Computed values

Be2CON2 in R-3m, #166 by r2SCAN+rVV10 -> cell volume per atom 7.9 A^3/atom
intermetallic Zr4W2Re7 in R-3m, #166 by r²SCAN -> bulk elastic modulus 265 GPa
ZnGa2SiO6 in Cmcm, #63 by r²SCAN -> crystal density 5.40 g/cm³, cohesive energy 5.16 eV atom⁻¹
CuW2O7 (copper tungsten oxide) in C2/c, #15 by r2SCAN+rVV10 (remark: the magnetic order is undecided) -> maximum local magnetic moment 0.69 μ_B, Js 0.10 T, lowest energy among non-FM spin configurations, referenced to FM -0.1 meV per magnetic atom
LaTaON2 in Imma, (130) surface by r2SCAN+rVV10 -> surface energy 1.82 J/m^2
Al2NbO5 (aluminum niobium oxide) in P-1, #2 by r²SCAN -> calculated minimum direct band gap 0.88 eV
CoNiB in Fmmm, (131) surface by r²SCAN -> surface energy 2.48 J/m^2
TiFe2GaC2 (titanium iron gallium carbide) in P6_3/mmc, #194 by GGA-PBEsol -> crystal density 6.89 g/cm³, E_compound − E_competing phases -6 meV/atom, Fermi-level density of states 0.68 per eV per atom
FeScGeSe5 in P-1, #2 by r2SCAN+rVV10 -> crystal density 5.04 g/cm³, E_compound − E_competing phases 72 meV/atom, cohesive energy 4.11 eV atom⁻¹, Fermi-level density of states 0.12 per eV per atom
gadolinium copper oxide in I4/mmm, #139 by r2SCAN+U -> formation energy -2.95 eV atom⁻¹
CuMnFeO4 (copper manganese iron oxide) in P4_122, #91 by r²SCAN -> crystal density 5.33 g/cm³, E_compound − E_competing phases 24 meV/atom, cohesive energy 4.87 eV atom⁻¹
wurtzite AlN in P63mc by diffusion Monte Carlo on cohesion (with LDA's fixed nodes, against r2SCAN) -> change in cohesive energy on going from DFT to diffusion QMC 0.02 eV atom⁻¹
Nb4Ga2C (niobium gallium carbide) in Fd-3m, #227 by PBEsol+DMFT at 600 K with a fixed double counting -> relative DMFT spectral weight of the magnetic ions at the poorer gap edge (taken as 0 for no gap or a gap set by a wide band) 0.00 %
intermetallic Nb6BeSn in Pm-3, #200 by r²SCAN -> formation energy -0.02 eV atom⁻¹
Ca2Y2MnFeZr2O12 in Cc by r²SCAN -> crystal density 5.11 g/cm³, E_compound − E_competing phases 48 meV/atom, cohesive energy 6.50 eV atom⁻¹
Be2TiO4 (beryllium titanium oxide) in C2/c, #15 by r²SCAN -> shear modulus 118 GPa, elastic modulus (E) 299 GPa
MoRe3C2 (molybdenum rhenium carbide) in P-6m2, #187 by r²SCAN -> crystal density 16.09 g/cm³, cohesive energy 7.34 eV atom⁻¹, Fermi-level density of states 0.26 per eV per atom
Nb2MnCoSi2 (niobium manganese cobalt silicide) in Pmc2_1, #26 by r²SCAN (remark: not an altermagnet) -> spin polarisation of the current along its most favourable direction 0.00 %, max. AM spin splitting 0.00 eV, average altermagnetic (AM) splitting of opposite-spin bands 0.000 eV
Ni4GaAl2 in I4/mmm by r²SCAN -> net magnetization 0.00 μB per atom
CaTaWC in Amm2, no spin by r²SCAN -> formation energy -0.19 eV atom⁻¹
Y2BeO4 (yttrium beryllium oxide) in I4/mmm, #139 by HSE -> calculated Eg 3.67 eV
Sr2YBiSe5 in P-1 by r²SCAN -> crystal density 5.11 g/cm³, E_compound − E_competing phases 41 meV/atom, cohesive energy 4.27 eV atom⁻¹
La3Mg4Sb5O21 in P1, #1, (1-10) face by r2SCAN+U -> surface energy 1.30 J/m^2
chromium(II) telluride in P4/nmm, #129 by r²SCAN -> μ_0M (r2SCAN) 0.00 T